Simulation summary

orthorhombic I, r2SCAN+rVV10 optimized structure
functional: r²SCANh
computed energy gap: 1.63 eV
experimental value: band gap 1.3 eV

spinel-type K₂Zn(CN)₄
functional: AM05
computed energy gap: 6.06 eV